Simulation summary

a learned potential gives rhombohedral K3N4NaO12 in R3 (pair: K Na) a height of the lowest other order in the smallest cells, or in any if it lies clearly below the crystal, by a learned potential, in cells that it relaxed and DFT didn't of -9 meV per atom.